Compound & Space group & Case & Theory & Remark & Result \\
\hline
clean Si$_{0.25}$Ge$_{0.75}$(001)-2×1 slab & - & band of the Si-H stretch of SiH bonded to two Ge and Si (one mode per cell) at the reacting site after the step SiH3CH3(g) → SiH2CH3* + H* (at the two atoms of one dimer (bare Si and bare Si)), cell covering 2.5 square nanometres & rev-vdW-DF2 & the product may have lower forms & harmonic wavenumber 2063 cm-1 \\
bare Ir(111) & - & band of the symmetric Ir-O stretch of O bonded to three Ir (one mode per cell) at the reacting site after the step OH* → O* + H* (earlier: OH is adsorbed alone), 1.0 nm² cell & rev-vdW-DF2 & such values missed their lab check in r2SCAN+rVV10; the product may have lower forms & harmonic wavenumber 519 cm-1 \\
low-cristobalite SiO$_2$(101) (single-silanol coverage: 4.9 nm⁻²) & - & band of the O-H stretch of weakly hydrogen-bonded OH bonded to Ga and Si (one mode per cell) at the reacting site before the step Ga-O-H* + HfCl4 → Ga-O-HfCl3* + HCl (earlier: GaMe3 binds at O-H and loses Me as CH4, then H2O replaces the grafted group's Me with OH, releasing CH4 (twice)), cell covering 1.6 square nanometres & r2SCAN+rVV10 & such values missed their lab check in r2SCAN+rVV10 & harmonic wavenumber 3647 cm-1; harmonic wavenumber with D in place of H 2655 cm-1 \\
HfO$_2$ & Pca2$_1$, #29 & N atom occupying an O lattice site, charge +1, at a 3-fold site of O, C1 symmetry, local vibrational mode: the only one & r²SCAN & its lab check passed, but had no case like this; may lie within the host's longitudinal optical band & harmonic wavenumber 799 cm-1 \\